DFT results

r²SCAN+U+rVV10 gives monoclinic cobalt manganese bromide (CoMn2Br6) (C2/m) an E_f of -1.01 eV atom⁻¹. r²SCAN predicts that LaNiSi (P21/c) has a Si 3p orbital occupancy per atom of 3.0 and an E_F-referenced center of mass of the occupied Si 3p partial DOS of -2.92 eV. r²SCAN predicts that trigonal intermetallic Sc3RuZn8 (P3m1) has a Drude plasma energy ħΩ_p of 2.25 eV, an RMS Fermi velocity of 2.27 ×10⁵ m/s, a ρλ of 24.2 ×10⁻¹⁶ Ω m², a ħω_p,min of 1.90 eV, a maximum plasma energy ħω_p of 2.40 eV and a ρ × λ (best axis) of 21.6 ×10⁻¹⁶ Ω m². r²SCAN predicts that TaIr2Pd (P4/mmm) has an E_f of -0.56 eV atom⁻¹.